Simulation summary

When the (110) surface of tetragonal BiScSe (space group P4/nmm) is calculated with r2SCAN meta-GGA, the E_surf is 0.4 J/m^2.
When the (0001) surface of rhombohedral Sb10Te3 (space group R-3m) is calculated with r²SCAN+D4, the E_surf is 0.2 J/m^2.
When the (11-21) surface of hexagonal YMgPd (space group P-62m) is calculated with r2SCAN meta-GGA, the E_surf is 1.1 J/m^2.
We ran r2SCAN meta-GGA on the (110) surface of A15 Zr3Au and found that its E_surf is 2.0 J/m^2.
We ran r²SCAN+U+rVV10 on the (100) surface of cubic BaTiF6 (space group Fm-3m) and found that its E_surf is 0.3 J/m^2.
In experiments on Cr (bcc, Im-3m), the mean surface energy is 2.32 J/m² (best value, extrapolated to 0 K). We ran r2SCAN meta-GGA on the (310) surface of Cr (space group Im-3m) and found that its E_surf is 2.7 J/m^2.
We ran r2SCAN meta-GGA on the (100) surface of orthorhombic Ca2Ga2S5 (space group Pbca) (remark: may be polar) and found that its E_surf is 0.7 J/m^2.
When the (100) surface of monoclinic Ti2TaC (space group C2/m) is calculated with r2SCAN meta-GGA, the E_surf is 2.3 J/m^2.
We ran r2SCAN meta-GGA on the (221) surface of tetragonal Nb3Si2 (space group P4/mbm) and found that its E_surf is 2.2 J/m^2.
We ran r2SCAN meta-GGA on the (31-1) surface of Mg2Sn2As3P (space group C2) and found that its E_surf is 0.7 J/m^2.
We ran r2SCAN meta-GGA on the (10-1) surface of monoclinic Ca2AlPN4 (space group P2_1/m) and found that its E_surf is 1.2 J/m^2.
We ran r2SCAN meta-GGA on the (100) surface of monoclinic Sr2RhHfO6 (space group P2_1/c) and found that its E_surf is 1.5 J/m^2.
We ran r2SCAN meta-GGA on the (001) surface of BaZr2O5 (space group C2/m) and found that its E_surf is 0.8 J/m^2.
When the (021) surface of LiLa3Ti4O12 (space group Cm) is calculated with r²SCAN+rVV10, the E_surf is 1.5 J/m^2.
We ran r2SCAN meta-GGA on the (211) surface of zincblende MgSe and found that its E_surf is 0.7 J/m^2.
When the (111) surface of tetragonal NaAg8Al4 (space group I4/mmm) is calculated with r2SCAN meta-GGA, the E_surf is 1.0 J/m^2.
We ran r2SCAN meta-GGA on the (110) surface of orthorhombic FeAl6 (space group Cmcm) (nonmagnetic calculation) and found that its E_surf is 1.3 J/m^2.
When the (001) surface of KTbGeS4 (space group P21) is calculated with r2SCAN meta-GGA, the E_surf is 0.2 J/m^2.
When the (102) surface of orthorhombic Hf2Ni3As3 (space group Pnma) (nonmagnetic calculation) is calculated with r2SCAN meta-GGA (remark: perhaps lowered by a distortion), the E_surf is 1.2 J/m^2.
We ran r2SCAN meta-GGA on the (001) surface of tetragonal Mn2B and found that its E_surf is 2.8 J/m^2.
When the (110) surface of NaAuO2 (space group Cmcm) is calculated with r²SCAN+rVV10, the E_surf is 0.4 J/m^2.
When the (100) surface of cubic Sc4As3S (space group Pm-3m) is calculated with r2SCAN meta-GGA, the E_surf is 0.7 J/m^2.
We ran r²SCAN+rVV10 on the (101) surface of monoclinic Sr3Se2S (space group Cc) and found that its E_surf is 0.5 J/m^2.
We ran r2SCAN meta-GGA on the (100) surface of orthorhombic Na2CrO4 (space group Cmcm) (nonmagnetic calculation) and found that its E_surf is 0.4 J/m^2.
We ran r2SCAN meta-GGA on the (001) surface of monoclinic Ti2Nb2C3 (space group C2/m) and found that its E_surf is 2.6 J/m^2.
We ran r2SCAN meta-GGA on the (010) surface of orthorhombic Ga5As3Se3 (space group Pmm2) and found that its E_surf is 0.6 J/m^2.
We ran r2SCAN meta-GGA on the (001) surface of tetragonal PbSi3 (space group P-4m2) and found that its E_surf is 0.7 J/m^2.
When the (010) surface of Sr3CaO4 (space group Cmmm) is calculated with r2SCAN meta-GGA, the E_surf is 0.6 J/m^2.
We ran r²SCAN+rVV10 on the (110) surface of orthorhombic Sr2CoO3 (space group Immm) and found that its E_surf is 1.0 J/m^2.
When the (103) surface of tetragonal LaBiO2I2 (space group P4mm) is calculated with r²SCAN+D4, the E_surf is 0.5 J/m^2.
When the (21-30) surface of hexagonal GdFe4B (space group P6/mmm) is calculated with r2SCAN meta-GGA, the E_surf is 2.2 J/m^2.
When the (101) surface of tetragonal Ba5Bi2O2 (space group P4/mmm) is calculated with r²SCAN+rVV10, the E_surf is 0.6 J/m^2.